First-principles data

bare silicon (001) wafer surface, 2×1 reconstructed, reaction AsH2C(CH3)3(g) → AsHC(CH3)3* + H* (dissociative adsorption; AsHC(CH3)3 goes to the Si atom and H to the Ge atom) at neighbouring atoms of two dimers in one row (bare Si and bare Ge), 2.36 nm² cell by RPBE//r2SCAN+rVV10 (remark: r2SCAN+rVV10 missed its lab check on barriers; a state with two lone dangling bonds may have a lower, spin-polarized form) => activation energy from the adsorbed state 0.44 eV, transition state energy with respect to the isolated reactants -0.08 eV, backward reaction barrier 0.67 eV
fluorosilicate glass (SiOF) with 7% F (modelled as Si36F8O68), reaction Si-O + HF → Si-F + H-O of one molecule with one Si-O bond, at the bond with the lowest transition state found by rev-vdW-DF2 on r2SCAN+rVV10 geometries (remark: barely checked against measurements; the glass is a bond-switching model; probably about 0.2 eV too low, to judge by coupled cluster on molecules; the attacked bond doesn't fully break) => activation barrier ΔE‡ referenced to the molecule's most stable precursor state at the bond 0.96 eV
amorphous SiO2 with a surface OH concentration of 4.1 per nm², reaction O-H* + O-Mg(C5H5)* → (O)2Mg* + CpH (later ligand exchange; following O-H* + MgCp2 → O-Mg(C5H5)* + CpH; the grafted Mg is bonded to one O and one OH of the surface), 1.45 nm² cell by ωB97M-V//r2SCAN+rVV10 (remark: r2SCAN+rVV10 missed its lab check on barriers; one patch of a glass that a learned potential made) => forward reaction barrier, E_a,fwd 0.75 eV, reverse activation barrier measured from the adsorbed final state 0.66 eV, overall activation energy, largest rise from any state to a later one, with desorption included 1.49 eV
otherwise Cl-passivated Si(001)-2×1 surface, reaction AsH3(g) → AsH2* + H* (dissociative adsorption) at the two atoms of one dimer (bare Si and bare Si), 2.36 nm² cell by HSE06-D3(BJ)//r2SCAN+rVV10 with a CCSD(T) cluster correction (remark: r2SCAN+rVV10 missed its lab check on barriers) => activation energy from the adsorbed state 0.72 eV, transition state energy with respect to the isolated reactants -0.49 eV, backward reaction barrier 2.20 eV
amorphous HfO2 with 6.7 OH per nm², reaction C3H9Si* + H2O → C3H10OSi + H* at a full inhibitor layer of (diethylamino)trimethylsilane (bound by SiMe3(NEt2) + H* → SiC3H9* + C4H11N; 2.5 per nm²), 1.19 nm² cell by optB88-vdW//r2SCAN+rVV10 (remark: r2SCAN+rVV10 missed its lab check on layers' densities and losses; one patch of a glass that a learned potential made) => activation barrier from the adsorbed state 2.00 eV, TS energy relative to separated reactants 1.20 eV, E(adsorbed products) − E(separated reactants) -0.38 eV, reaction energy including product desorption, relative to the separated reactants 0.55 eV, reaction energy for desorption of the gaseous product 0.93 eV
(0001)-oriented β-Si3N4 surface exposing 6.0 Si-H sites/nm² and 6.0 NH sites/nm², reaction N-H* + HfCl4 → N-HfCl3* + HCl, 1.50 nm² cell by optB88-vdW//r2SCAN+rVV10 (remark: r2SCAN+rVV10 missed its lab check on barriers; a lower path may exist) => activation barrier from the adsorbed state 2.19 eV, TS energy relative to separated reactants 1.45 eV
OH-terminated amorphous Al2O3 (7.2 OH nm⁻²), reaction Hacac → acac* + H* (by O-H scission; Hacac = acetylacetone (enol)), 1.11 nm² cell by optB88-vdW//r2SCAN+rVV10 (remark: r2SCAN+rVV10 missed its lab check on barriers; a lower path may exist; one patch of a glass that a learned potential made; the slab has a lower form) => activation barrier from the adsorbed state 1.01 eV, TS energy relative to separated reactants -0.52 eV
H-covered Si(001)-2×1, strained by −3.0% in its plane, reaction Sn (second layer) + Si (top layer) → Sn (top layer) + Si (second layer) (direct exchange between the top two layers; the two bonded atoms swap places directly, with no adatom or vacancy to help), 2.22 nm² cell by HSE06-D3(BJ)//r2SCAN+rVV10 (remark: not checked against measurements) => forward reaction barrier, E_a,fwd 2.52 eV, backward reaction barrier 2.59 eV
H-covered 4H-SiC(000-1), reaction SiCl2(g) + H* → SiHCl2* (insertion in a surface bond) at a surface C atom, 0.98 nm² cell by HSE06-D3(BJ)//r2SCAN+rVV10 with a CCSD(T) cluster correction (remark: not checked against measurements) => activation energy from the adsorbed state 1.90 eV, transition state energy with respect to the isolated reactants 1.47 eV, backward reaction barrier 3.66 eV, ΔE‡_overall, largest rise from any state to a subsequent one 1.90 eV
bare (10-10)-oriented GaN substrate, etch step *NH2 + *NH → *N + NH3(g) (NH3 forming from NH2 and a neighbouring NH; once the site has reacted with 3 HCl), 0.99 nm² cell by HSE06-D3(BJ)//r2SCAN+rVV10 (remark: not checked against measurements; the initial surface may have a lower form) => kinetic barrier 3.36 eV, E(TS) − E(adsorbed products) 0.65 eV
amorphous InGaZnO4 with an unpassivated surface, etch step (*F)2(*O)2(*OH)GaF → the surface without it + GaF3(g) (GaF3 leaving; once the site has reacted with 3 HF), 1.16 nm² cell by HSE06-D3(BJ)//r2SCAN+rVV10 (remark: not checked against measurements; one patch of a glass that a learned potential made; other bonds change too; the products lie above the transition state; the saddle covers only part of the step; the saddle may be that of another motion) => ΔE‡ 1.22 eV, overall energy barrier, desorption included (largest energy rise from any state to any later state) 3.48 eV
AlF3 in the amorphous phase, ligand transfer F* + HCl → Cl* + HF, which hands Cl to a top Al atom (originally bonded to 5 F), 1.39 nm² cell by HSE06-D3(BJ)//r2SCAN+rVV10 (remark: r2SCAN+rVV10 missed its lab check on barriers; a higher saddle may lie on the way; one site of one small amorphous model; the barrier may be largely the molecule's release from another site) => activation energy from the adsorbed state 0.96 eV, TS energy relative to separated reactants 0.22 eV, reverse reaction barrier with the products still adsorbed 0.12 eV, overall energy barrier, desorption included (largest energy rise from any state to any later state) 0.98 eV
clean Si(001)-(2×1) with its surface layer replaced by As, reaction Al (adatom) + As (top layer) → Al (top layer) + As (adatom) (an adatom's exchange into the top layer), 2.36 nm² cell by HSE06-D3(BJ)//r2SCAN+rVV10 (remark: not checked against measurements; a lower path may exist) => forward reaction barrier, E_a,fwd 1.49 eV, backward reaction barrier 1.03 eV